Computed values

r2SCAN+rVV10 predicts that BF$_{3}$/hydroxylated m-HfO$_{2}$($\bar{1}$11), OH density 2.3 nm⁻² terminal and 2.3 nm⁻² bridging (coverage 0.76 per nm², intact) has a shortest bond from adsorbate F to surface Hf of 2.28 Å, a shortest bond from adsorbate B to surface O of 1.45 Å and a largest change in B-F bond length on adsorption of 0.144 Å.